First-principles data

DD-r²SCAN predicts that the complex formed by an O vacancy defect and H in an interstitial position in ordered Hf$_{0.5}$Zr$_{0.5}$O$_{2}$ (Pc) (on the O site with 2 Hf + 1 Zr neighbours at a mean 2.11 Å, net spin 0 μB at charge +3 and 1 μB at charge +2) (remark: one charge is never the lowest (negative U); the pair isn't bound at some charges; such barriers missed their lab check, and real ones can be far lower) has an electron capture barrier from Marcus theory (initial charge state +3) of 0.22 eV.
HSE06 gives substitutional As on the O site in bixbyite In$_{2}$O$_{3}$ (net spin 0 μB at charge +3 and 1 μB at charge +2, in a metastable form at charge +3) (remark: it has rearranged away from the named sites; a lower electronic state was found; one charge is never the lowest (negative U); one vibration describes it poorly; the host also self-traps holes; from an extrapolated curve; such barriers missed their lab check, and real ones can be far lower) a non-radiative hole-capture barrier by Marcus theory, starting from charge state +2 of 0.00 eV.